First-principles data

formula; space group; method; result
monoclinic Tl3PS6; No. 5; r²SCAN; net magnetization 0.00 μB/atom
Cs2K2AuBi; P-6m2; r2SCAN+rVV10; formation energy per atom -0.42 eV per atom